Computed values

Crystal & System & Method & Remark & Result \\
\hline
amorphous HfO$_{2}$ with 6.7 OH/nm² & reaction C4H4N* + H* → pyrrole at a full inhibitor layer of pyrrole (bound by pyrrole + OH* → C4H4N* + H2O; 3.3 per nm²), simulation cell cross-section 1.19 nm² & transition-state theory on rev-vdW-DF2//r²SCAN+rVV10 & r2SCAN+rVV10 missed its lab check on layers' densities and losses; one patch of a glass that a learned potential made & forward Arrhenius activation energy at 250 °C 0.38 eV; lg(k$_{forward}$/s⁻¹) at 250 °C 9.2; log10 of the reverse rate constant in s⁻¹ at 250 °C 11.1; Arrhenius activation energy for product desorption into the gas phase at 250 °C 0.57 eV; log10 of the desorption rate constant of the gaseous product in s⁻¹ at 250 °C 11.3 \\
amorphous TiO$_{2}$ with 4.1 OH/nm² & reaction C4H9S* + H* → BuSH at a full inhibitor layer of butanethiol (bound by BuSH + OH* → C4H9S* + H2O; 2.7 per nm²), simulation cell cross-section 1.46 nm² & transition-state theory on optB88-vdW//r²SCAN+rVV10 & r2SCAN+rVV10 missed its lab check on layers' densities and losses; a higher saddle may lie on the way; one patch of a glass that a learned potential made; the reference surface relaxed to a lower form & forward Arrhenius activation energy at 250 °C 0.78 eV; lg(k$_{forward}$/s⁻¹) at 250 °C 5.2; log10 of the reverse rate constant in s⁻¹ at 250 °C 1.7 \\
amorphous SiO2 with 4.1 OH per nm² & reaction C6H12BO3* + H* → C6H13BO3 at a full inhibitor layer of pinacolborane (bound by HBpin + H* → BC6H12O2* + H2; 2.8 per nm²), 1.45 nm² cell & transition-state theory on rev-vdW-DF2//r²SCAN+rVV10 & r2SCAN+rVV10 missed its lab check on layers' densities and losses; one patch of a glass that a learned potential made; the reference surface relaxed to a lower form; the slab has a lower form & forward Arrhenius activation energy at 250 °C 1.56 eV; lg(k$_{forward}$/s⁻¹) at 250 °C -2.6; log10 of the reverse rate constant in s⁻¹ at 250 °C 8.7; Arrhenius activation energy for product desorption into the gas phase at 250 °C 0.53 eV; log10 of the desorption rate constant of the gaseous product in s⁻¹ at 250 °C 12.0 \\
a-Si$_{3}$N$_{4}$ with 4.3 NH$_{2}$/nm² and 4.3 NH/nm² & reaction C5H9O2* + H* → tBuCOOH at a full inhibitor layer of pivalic acid (bound by tBuCOOH + NH2* → C5H9O2* + NH3; 3.4 per nm²), simulation cell cross-section 1.16 nm² & transition-state theory on r²SCAN+rVV10 & this method missed its lab check on layers' densities and losses; a higher saddle may lie on the way; its edge-sharing tetrahedra may be unusually reactive; one patch of a glass that a learned potential made; the slab has a lower form & forward Arrhenius activation energy at 250 °C 3.12 eV; log10 of the forward pre-exponential factor (in s⁻¹) at 250 °C 13.5; lg(k$_{forward}$/s⁻¹) at 250 °C -16.5; log10 of the reverse rate constant in s⁻¹ at 250 °C -0.1 \\
hydroxylated m-ZrO$_{2}$($\bar{1}$11) surface (4.5 bridging OH/nm²) & reaction C4H9O2* + H* → C4H10O2 at a full inhibitor layer of butanal (bound by butanal + H* → C4H9O*; 3.0 per nm²), simulation cell cross-section 1.33 nm² & transition-state theory on ωB97M-V//r²SCAN+rVV10 & r2SCAN+rVV10 missed its lab check on layers' densities and losses; the reference surface relaxed to a lower form & forward Arrhenius activation energy at 250 °C 1.04 eV; lg(k$_{forward}$/s⁻¹) at 250 °C 2.3; log10 of the reverse rate constant in s⁻¹ at 250 °C 10.7; Arrhenius activation energy for product desorption into the gas phase at 250 °C 1.82 eV; log10 of the desorption rate constant of the gaseous product in s⁻¹ at 250 °C 1.2 \\
clean Ru(0001) surface & reaction CH3O3S* → CH3* + O3S* at a full inhibitor layer of methanesulfonic acid (bound by MeSO3H → CH3SO3* + ½ H2; 5.7 per nm²), simulation cell cross-section 1.57 nm² & transition-state theory on r²SCAN+rVV10 & this method missed its lab check on layers' densities and losses & forward Arrhenius activation energy at 250 °C 1.48 eV; log10 of the forward pre-exponential factor (in s⁻¹) at 250 °C 15.0; lg(k$_{forward}$/s⁻¹) at 250 °C 0.7; log10 of the forward turnover frequency in s⁻¹ at 250 °C, neglecting the reverse reaction 0.7 \\
clean Mo(110) surface & reaction C2H5S* → C2H5* + S* at a full inhibitor layer of diethyl sulfide (bound by Et2S → C2H5S* + C2H5*; 2.6 per nm²), simulation cell cross-section 1.54 nm² & transition-state theory on rev-vdW-DF2//r²SCAN+rVV10 & r2SCAN+rVV10 missed its lab check on layers' densities and losses; other bonds change too; the reference surface relaxed to a lower form & forward Arrhenius activation energy at 250 °C 0.48 eV; lg(k$_{forward}$/s⁻¹) at 250 °C 8.8; log10 of the forward turnover frequency in s⁻¹ at 250 °C, neglecting the reverse reaction 8.8 \\
amorphous Al$_{2}$O$_{3}$ with 7.2 OH/nm² & reaction C5H15N2OSi* + H* → C5H16N2OSi at a full inhibitor layer of tris(dimethylamino)(methyl)silane (bound by SiMe(NMe2)3 + H* → SiC5H15N2* + C2H7N; 1.8 per nm²), simulation cell cross-section 1.11 nm² & transition-state theory on HSE06-D3(BJ)//r²SCAN+rVV10 & r2SCAN+rVV10 missed its lab check on layers' densities and losses; one patch of a glass that a learned potential made; the slab has a lower form & forward Arrhenius activation energy at 250 °C 0.69 eV; lg(k$_{forward}$/s⁻¹) at 250 °C 7.4; log10 of the reverse rate constant in s⁻¹ at 250 °C 12.8; Arrhenius activation energy for product desorption into the gas phase at 250 °C 1.25 eV; log10 of the desorption rate constant of the gaseous product in s⁻¹ at 250 °C 6.7 \\
clean W(110) surface & reaction C2H5S* → C2H5* + S* at a full inhibitor layer of ethanethiol (bound by EtSH → C2H5S* + ½ H2; 6.1 per nm²), simulation cell cross-section 1.48 nm² & transition-state theory on optB88-vdW//r²SCAN+rVV10 & r2SCAN+rVV10 missed its lab check on layers' densities and losses; other bonds change too & forward Arrhenius activation energy at 250 °C 0.62 eV; lg(k$_{forward}$/s⁻¹) at 250 °C 7.1; log10 of the forward turnover frequency in s⁻¹ at 250 °C, neglecting the reverse reaction 7.1 \\
Cu2O(100) with 5.6 bridging OH per nm² (a model of copper's native oxide) & reaction C4H12NOSi* + H* → C4H13NOSi at a full inhibitor layer of bis(dimethylamino)dimethylsilane (bound by SiMe2(NMe2)2 + H* → SiC4H12N* + C2H7N; 1.4 per nm²), 1.43 nm² cell & transition-state theory on r²SCAN+rVV10 & this method missed its lab check on layers' densities and losses; a higher saddle may lie on the way; the saddle may be that of another motion & forward Arrhenius activation energy at 250 °C 1.94 eV; log10 of the forward pre-exponential factor (in s⁻¹) at 250 °C 12.4; lg(k$_{forward}$/s⁻¹) at 250 °C -6.3; log10 of the reverse rate constant in s⁻¹ at 250 °C 11.3 \\
clean Cu(111) surface & reaction C8H17S* → C8H17* + S* at a full inhibitor layer of 1-octanethiol (bound by OctSH → C8H17S* + ½ H2; 6.1 per nm²), simulation cell cross-section 1.48 nm² & transition-state theory on r²SCAN+rVV10 & this method missed its lab check on layers' densities and losses & forward Arrhenius activation energy at 250 °C 1.53 eV; log10 of the forward pre-exponential factor (in s⁻¹) at 250 °C 13.0; lg(k$_{forward}$/s⁻¹) at 250 °C -1.7; log10 of the forward turnover frequency in s⁻¹ at 250 °C, neglecting the reverse reaction -1.7 \\
bare Co(0001) & reaction C2H3O2* → CH3* + CO2 at a full inhibitor layer of acetic acid (bound by AcOH → C2H3O2* + ½ H2; 6.8 per nm²), 1.47 nm² cell & transition-state theory on rev-vdW-DF2//r²SCAN+rVV10 & r2SCAN+rVV10 missed its lab check on layers' densities and losses; other bonds change too; with estimated vibrations & forward Arrhenius activation energy at 250 °C 2.15 eV; lg(k$_{forward}$/s⁻¹) at 250 °C -7.4; log10 of the reverse rate constant in s⁻¹ at 250 °C 5.7 \\
amorphous MoO$_{3}$ with an OH density of 4.1 nm⁻², as a model of native Mo oxide & reaction C3H9OSi* + H* → C3H10OSi at a full inhibitor layer of (dimethylamino)trimethylsilane (bound by SiMe3(NMe2) + H* → SiC3H9* + C2H7N; 2.7 per nm²), simulation cell cross-section 1.46 nm² & transition-state theory on HSE06-D3(BJ)//r²SCAN+rVV10 & r2SCAN+rVV10 missed its lab check on layers' densities and losses; an approximate top, which may be no true saddle; one patch of a glass that a learned potential made; with estimated vibrations & forward Arrhenius activation energy at 250 °C 0.81 eV; lg(k$_{forward}$/s⁻¹) at 250 °C 5.7; log10 of the reverse rate constant in s⁻¹ at 250 °C 7.6 \\
amorphous Ta$_{2}$O$_{5}$ with 4.7 OH/nm² & reaction C4H12NOSi* + H* → C4H13NOSi at a full inhibitor layer of bis(dimethylamino)dimethylsilane (bound by SiMe2(NMe2)2 + H* → SiC4H12N* + C2H7N; 3.1 per nm²), simulation cell cross-section 1.27 nm² & transition-state theory on rev-vdW-DF2//r²SCAN+rVV10 & r2SCAN+rVV10 missed its lab check on layers' densities and losses; one patch of a glass that a learned potential made; the slab has a lower form & forward Arrhenius activation energy at 250 °C 0.50 eV; lg(k$_{forward}$/s⁻¹) at 250 °C 8.3; log10 of the reverse rate constant in s⁻¹ at 250 °C 12.8; Arrhenius activation energy for product desorption into the gas phase at 250 °C 1.25 eV; log10 of the desorption rate constant of the gaseous product in s⁻¹ at 250 °C 7.8 \\